Simulation summary

* reduced-density amorphous InGaZnO₄ (ρ = 5.53 g cm⁻³), O atom (bonded to 2 In and 2 Ga; 2.80 Å from the defect) at an O vacancy holding two H (charge 0; as two H on metals; the missing O was bonded to 2 In and 1 Zn; nearest metals In at 2.0 Å, Zn at 2.1 Å, In at 2.1 Å, Zn at 3.6 Å and Zn at 3.6 Å): r²SCAN (remark: such values missed their lab check; a learned potential made the glass) quadrupole coupling C_Q of ¹⁷O -2.08 MHz, field-gradient asymmetry η 0.75